DFT results

## rhombohedral Sr₂SeI₂ [#166], in the unit cell of Sr₂TeI₂
SevenNet-0+D3(BJ) (machine-learned potential) results
elastic constant C11: 29.55 GPa
elastic constant C12: 7.64 GPa
elastic constant C13: -0.40 GPa
elastic constant C33: 2.33 GPa
elastic constant C44: 0.04 GPa

## hexagonal NiCo₂Mo₃ [#187], in the unit cell of Mo₃Ru₂Ni
PET-OMat-S (machine-learned potential) results
elastic constant C11: 199.2 GPa
elastic constant C12: 203.3 GPa
elastic constant C13: 106.1 GPa
elastic constant C33: 215.1 GPa
elastic constant C44: 58.63 GPa

## tetragonal Bi₂Cd₄O [#139]
MACE-MPA-0 (machine-learned potential) results
elastic constant C11: 78.14 GPa
elastic constant C12: 50.94 GPa
elastic constant C13: 54.41 GPa
elastic constant C33: 104.9 GPa
elastic constant C44: 0.07 GPa

## tetragonal MnAgSi [#129]
SevenNet-0 (machine-learned potential) results
elastic constant C11: 123.9 GPa
elastic constant C12: 74.76 GPa
elastic constant C13: 80.53 GPa
elastic constant C33: 188.8 GPa
elastic constant C44: -40.95 GPa

## rhombohedral Ca₄As₂ClI [#166], R-3m site ordering, fraction of unlike pairs = 20%
MACE-MPA-0 (machine-learned potential) results
elastic constant C11: 54.73 GPa
elastic constant C12: 37.11 GPa
elastic constant C13: 13.46 GPa
elastic constant C33: 36.03 GPa
elastic constant C44: 10.79 GPa
highest zone-centre vibration of the computed cell: 264.6 cm⁻¹

## tetragonal Al₄Mo [#87]
DFT-PBEsol results
remark: doubtful: the cell is unstable against strain in DFT
elastic constant C11: 125.7 GPa
elastic constant C12: 167.6 GPa
elastic constant C13: 93.22 GPa
elastic constant C33: 202.8 GPa
elastic constant C44: 49.51 GPa

## tetragonal Ir₄MnNb₅ [#123]
DFT-PBEsol results
remark: doubtful: the cell is unstable against strain in DFT
elastic constant C11: 424.1 GPa
elastic constant C12: 146.7 GPa
elastic constant C13: 221.5 GPa
elastic constant C33: 410.5 GPa
elastic constant C44: -117.5 GPa

## trigonal PtCo₂La₆ [#162], in the unit cell of La₆Co₂Ni
SevenNet-0 (machine-learned potential) results
remark: doubtful: it relaxed to a cell whose proportions differ from the given one's by over 8%
elastic constant C11: 33.56 GPa
elastic constant C12: 38.56 GPa
elastic constant C13: 32.79 GPa
elastic constant C33: 49.40 GPa
elastic constant C44: 4.88 GPa

## cubic CuCoRhMo [#216]
MACE-MPA-0 (machine-learned potential) results
remark: not the ground state
elastic constant C11: 178.2 GPa
elastic constant C12: 244.2 GPa
elastic constant C44: 115.2 GPa

## trigonal CdInCsCl₆ [#149]
DFT (LDA) results
elastic constant C11: 39.04 GPa
elastic constant C12: 25.90 GPa
elastic constant C13: 23.82 GPa
elastic constant C33: 14.99 GPa
elastic constant C44: 11.08 GPa

## Ge3Sn4C3 [R3m]
PET-MAD-S 1.6 (machine-learned potential) results
elastic constant C11: 119.9 GPa
elastic constant C12: 57.47 GPa
elastic constant C13: 43.56 GPa
elastic constant C33: 78.48 GPa
elastic constant C44: -5.38 GPa

## rhombohedral ScAgSeTe [#160]
PET-OMat-S+D3(BJ) (machine-learned potential) results
elastic constant C11: 86.78 GPa
elastic constant C12: 55.86 GPa
elastic constant C13: 38.20 GPa
elastic constant C33: 72.83 GPa
elastic constant C44: 20.45 GPa

## tetragonal Li₂RbAgTe₂ [#99]
vdW-DF results
elastic constant C11: 44.70 GPa
elastic constant C12: 4.59 GPa
elastic constant C13: 12.53 GPa
elastic constant C33: 30.21 GPa
elastic constant C44: -2.18 GPa

## PuCl3 [P63/mmc]
SevenNet-l3i5 (machine-learned potential) results
remark: doubtful: the cell is unstable against strain in DFT
elastic constant C11: 25.36 GPa
elastic constant C12: 66.99 GPa
elastic constant C13: 28.16 GPa
elastic constant C33: 130.8 GPa
elastic constant C44: 11.53 GPa

## tetragonal SnMg₃Se₄ [#121]
PET-OMat-S (machine-learned potential) results
elastic constant C11: 52.97 GPa
elastic constant C12: 35.56 GPa
elastic constant C13: 35.19 GPa
elastic constant C33: 47.93 GPa
elastic constant C44: 8.33 GPa

## rhombohedral Ag₂Co₃Ta₂ [#160]
EAM (force field) results
elastic constant C11: 249.8 GPa
elastic constant C12: 129.8 GPa
elastic constant C13: 92.65 GPa
elastic constant C33: 259.0 GPa
elastic constant C44: 21.25 GPa